First-principles data

PBEsol ΔSCF on r2SCAN+rVV10 geometries run on hydroxylated monoclinic HfO2(-111), with 2.3 terminal OH and 2.3 bridging OH per nm², C atom (in C6H14O2Ti; bonded to H, O and 2 C; C-O 1.42 Å, C-C 1.52 Å) of the adsorbed product of the step O-H* + O-Ti(OiPr)3* → (O)2Ti(OiPr)2* + iPrOH (earlier: Ti(OiPr)4 binds at O-H and loses OiPr as iPrOH), coverage 0.76 per nm² (remark: not checked against measurements; the product may have lower forms) finished: core-level C 1s binding-energy shift (relative to C bonded to H, O and 2 C in gaseous Ti(OiPr)4) = -0.14 eV
HSE06 ΔSCF on r2SCAN+rVV10 geometries run on OCH3-functionalized α-cristobalite SiO2(101) (4.9 groups/nm²), C atom (in CH3AlCl; bonded to 3 H and Al) of reacted AlMe2Cl (split into CH3AlCl (on O) and C2H6 (with CH3 from the slab, with no bond to the surface)), adsorbed at a surface density of 0.61 × 10¹⁴ per cm² (remark: not checked against measurements; other products may be lower) finished: chemical shift of the carbon 1s binding energy relative to carbon bound to 3 H and Al in vapour-phase dimethylaluminium chloride = -1.92 eV
PBEsol ΔSCF on r2SCAN+rVV10 geometries run on (2×1)-reconstructed Si(100) surface with each dimer atom capped by one Cl, C atom (in CH3Zn; bonded to 3 H and Zn) of reacted ZnMe2 (split into CH3ClZn (with Cl from the slab, with no bond to the surface) and CH3 (on Si)), adsorbed at a surface density of 0.85 × 10¹⁴ per cm² (remark: not checked against measurements; other products may be lower) finished: core-level C 1s binding-energy shift (relative to C bonded to 3 H and Zn in gaseous ZnMe2) = -0.44 eV
PBEsol ΔSCF on r2SCAN+rVV10 geometries run on β-Si3N4(10-10) with 4.5 NH2 and 4.5 NH per nm², C atom (bonded to 3 H and In; C-In 2.21 Å; one of 2 alike) of intact adsorbed InMe3, coverage 0.76 per nm² (remark: not checked against measurements) finished: chemical shift ΔEb of the C 1s core level relative to C with 3 H and one In as bonded neighbours in an isolated In(CH3)3 molecule = -1.74 eV
PBEsol ΔSCF on HSE06 geometries run on 4H-SiC with SiO2 films on its polar faces, C atom (bonded to 4 Si at 1.91 to 1.94 Å; 3.1 Å from the defect's centre; 0.5 Å into the 4H-SiC from the interface at the C face (000-1) of 4H-SiC) at a C dangling bond (backed by three Si) with N in place of the C (charge 0; 0.9 Å into the 4H-SiC from the interface at the C face (000-1) of 4H-SiC) in a stack (remark: atoms' shifts narrowly missed their lab check; one small model of the interface) finished: C 1s binding energy shift with respect to the same atom without the defect = 0.10 eV, C 1s ΔBE, initial-state part (with defect minus without, same atom) = 0.12 eV, final-state component of the C 1s CLS vs. the same atom in the defect-free cell = -0.02 eV
PBEsol ΔSCF on r2SCAN+rVV10 geometries run on adsorbate-free Co (0001) facet, C atom (in C11H10Co2O5; bonded to 2 C and 2 Co) of the adsorbed product of the step CCTBA → CO* + C11H10Co2O5* (CCTBA dissociates at its Co-C bond), adsorbed at a surface density of 1.19 × 10¹⁴ per cm² (remark: not checked against measurements; the product may have lower forms) finished: core-level C 1s binding-energy shift (relative to C bonded to 2 C and 2 Co in gaseous CCTBA, after adding the adsorbate-free surface's work function) = -1.61 eV
RPBE ΔSCF on r2SCAN+rVV10 geometries run on adsorbate-free Mo (110) facet, C atom (bonded to H, 2 C and Mo, and to Mo of the surface; one of 2 alike) of intact adsorbed Mo(C6H6)2, adsorbed at a surface density of 0.89 × 10¹⁴ per cm² (remark: not checked against measurements; partly dissociated, with a bond stretched by over 18%) finished: core-level C 1s binding-energy shift (relative to C bonded to H, 2 C and Mo in gaseous Mo(C6H6)2, after adding the adsorbate-free surface's work function) = -1.08 eV
HSE06 ΔSCF on r2SCAN+rVV10 geometries run on clean monoclinic ZrO2(-111) slab, C atom (bonded to 3 H and Si; one of 3 alike) of intact adsorbed SiMe3(NMe2), adsorbed at a surface density of 0.75 × 10¹⁴ per cm² (remark: not checked against measurements) finished: EB(C 1s) − EB(C 1s of C bonded to 3 H and one Si in SiMe3(NMe2) gas) = 0.17 eV
PBEsol ΔSCF on r2SCAN+rVV10 geometries run on bare (110) face of InP, C atom (bonded to 3 H and Si; one of 3 alike) of intact adsorbed SiMe3Cl, adsorbed at a surface density of 0.68 × 10¹⁴ per cm² (remark: not checked against measurements) finished: ΔBE(C 1s) vs. C bonded to 3 H and 1 Si in Me3SiCl(g) = -0.32 eV
r2SCAN ΔSCF on r2SCAN+rVV10 geometries run on adsorbate-free Ru (0001) facet, C atom (bonded to 3 H and B, and to Ru of the surface; one of 3 alike) of intact adsorbed BMe3, adsorbed at a surface density of 0.99 × 10¹⁴ per cm² (remark: not checked against measurements) finished: core-level C 1s binding-energy shift (relative to C bonded to 3 H and B in gaseous BMe3, after adding the adsorbate-free surface's work function) = -1.16 eV, initial-state part of the C 1s shift (relative to C bonded to 3 H and B in gaseous BMe3, after adding the adsorbate-free surface's work function) = 1.91 eV, final-state (screening) part of the C 1s shift (relative to C bonded to 3 H and B in gaseous BMe3, after adding the adsorbate-free surface's work function) = -3.07 eV
r2SCAN ΔSCF on r2SCAN+rVV10 geometries run on bare (100) face of TiN, C atom (in C4H12NSi; bonded to 3 H and C; one of 3 alike) of the adsorbed product of the step SiH2(NHtBu)2 → SiH2(NHtBu)* + NHtBu*, adsorbed at a surface density of 0.86 × 10¹⁴ per cm² (remark: not checked against measurements; the program warned about the relaxation's electronic state; the product may have lower forms; the hole is probably overscreened in this small cell) finished: core-level C 1s binding-energy shift (relative to C bonded to 3 H and C in gaseous SiH2(NHtBu)2, after adding the adsorbate-free surface's work function) = -1.11 eV, final-state (screening) part of the C 1s shift (relative to C bonded to 3 H and C in gaseous SiH2(NHtBu)2, after adding the adsorbate-free surface's work function) = -1.68 eV
HSE06 ΔSCF on r2SCAN+rVV10 geometries run on a-Al2O3 (7.2 OH/nm²), C atom (bonded to H and 2 C; one of 5 alike) of intact adsorbed SiPh(OMe)3, adsorbed at a surface density of 0.45 × 10¹⁴ per cm² (remark: not checked against measurements; one small patch, and a learned potential made the glass; the surface is metastable, as it has a lower form) finished: core-level C 1s binding-energy shift (relative to C bonded to H and 2 C in gaseous SiPh(OMe)3, a mean over 5 such atoms) = 0.07 eV
RPBE ΔSCF on r2SCAN+rVV10 geometries run on adsorbate-free Cu (111) facet, C atom (bonded to H, 2 C and Ir; one of 5 alike) of intact adsorbed (1,3-cyclohexadiene)(methylcyclopentadienyl)iridium, adsorbed at a surface density of 0.67 × 10¹⁴ per cm² (remark: not checked against measurements; partly dissociated, with a bond stretched by over 18%) finished: core-level C 1s binding-energy shift (relative to C bonded to H, 2 C and Ir in gaseous Ir(MeCp)(chd), a mean over 5 such atoms, after adding the adsorbate-free surface's work function) = -0.93 eV